DFT results

[r2SCAN-D4//ωB97X-D3(BJ)] gas-phase ion-pair formation e⁻ + HfCp(OMe) → HfCp⁺ + OCH3⁻ + e⁻ (remark: not checked against measurements; a ground state's spin is unsure): thermochemical threshold energy at 0 K = 9.66 eV
[r2SCAN-D4//ωB97X-D3(BJ)] gas-phase dissociative electron attachment e⁻ + TaCl4(NMe2) → TaCl4⁻ + NMe2 (remark: not checked against measurements; a ground state's spin is unsure): thermochemical threshold energy at 0 K = 1.44 eV
[B2GP-PLYP-D3(BJ)//ωB97X-D3(BJ)] F atom loss on electron ionization of gaseous W(CF3)F5 leaving a rearranged W(CF3)F4⁺ cation and 2 free electrons (remark: not checked against measurements): thermochemical threshold energy at 0 K = 13.36 eV
[B2GP-PLYP-D3(BJ)//ωB97X-D3(BJ)] dissociative ionization of gaseous Si(CF3)Cl to SiCl⁺ + CF3 + 2e⁻ by electron impact (remark: not checked against measurements): thermochemical threshold energy at 0 K = 10.11 eV
[ωB97M-V//ωB97X-D3(BJ)] fragmentation of a free LuO molecule into atomic lutetium and the O⁻ anion upon electron capture (remark: not checked against measurements; includes a large, rough spin-orbit shift; an atom's spin-orbit lowering may be too small): thermochemical threshold energy at 0 K = 5.03 eV
[B2GP-PLYP-D3(BJ)//ωB97X-D3(BJ)] polar dissociation of an isolated TaH2Cl3 molecule to TaHCl3⁺ and H⁻ by electron impact (remark: not checked against measurements): thermochemical threshold energy at 0 K = 9.28 eV
[PBE0-D3(BJ)//ωB97X-D3(BJ)] dissociative electron ionisation of an isolated SiN molecule into Si⁺, neutral N and 2 outgoing electrons, parent molecule: silicon mononitride (remark: not checked against measurements): thermochemical threshold energy at 0 K = 12.60 eV
[ωB97M-V//ωB97X-D3(BJ)] gas-phase dissociative ionization e⁻ + SeH(NHMe) → SeH⁺ + NHMe + 2 e⁻ (remark: not checked against measurements): thermochemical threshold energy at 0 K = 11.93 eV
[PBE0-D3(BJ)//ωB97X-D3(BJ)] the gas-phase dissociative ionization e⁻ + acac → CH3CCHC(O)CH3 + O⁺ + 2 e⁻, parent molecule: the neutral radical of the acetylacetonato ligand (remark: not checked against measurements): thermochemical threshold energy at 0 K = 19.26 eV
[ωB97M-V//ωB97X-D3(BJ)] gas-phase negative ion formation via e⁻ + Si2H5Cl → SiH2ClSiH2⁻ + H, parent molecule: chlorodisilane (remark: not checked against measurements): thermochemical threshold energy at 0 K = 1.53 eV
[ωB97M-V//ωB97X-D3(BJ)] the gas-phase ion-pair formation e⁻ + Sn(nBu)Cl2 → Sn(nBu)Cl⁺ + Cl⁻ + e⁻ (remark: not checked against measurements): thermochemical threshold energy at 0 K = 6.92 eV
[B2GP-PLYP-D3(BJ)//ωB97X-D3(BJ)] gas-phase electron-impact dissociative ionization BBrI + e⁻ → Br⁺ + BI + 2e⁻ (remark: not checked against measurements): thermochemical threshold energy at 0 K = 14.70 eV
[CCSD(T)//ωB97X-D3(BJ)] the gas-phase dissociative electron attachment e⁻ + TiF(OH)3 → TiF(OH)2 + OH⁻ (remark: not checked against measurements): thermochemical threshold energy at 0 K = 2.81 eV
[PBE0-D3(BJ)//ωB97X-D3(BJ)] dissociative ionization of gaseous HN3 to N2⁺ + NH + 2e⁻ by electron impact, parent molecule: hydrazoic acid: thermochemical threshold energy at 0 K = 16.73 eV
[ωB97M-V//ωB97X-D3(BJ)] gas-phase DEA pathway from SiCl2(NCO) to the fragment anion NCO⁻ and its neutral counterpart SiCl2 (remark: not checked against measurements): thermochemical threshold energy at 0 K = -0.50 eV
[B2GP-PLYP-D3(BJ)//ωB97X-D3(BJ)] gas-phase ion-pair formation e⁻ + SiMe3(vinyl) → SiMe2(vinyl)⁺ + CH3⁻ + e⁻ (remark: not checked against measurements): thermochemical threshold energy at 0 K = 9.90 eV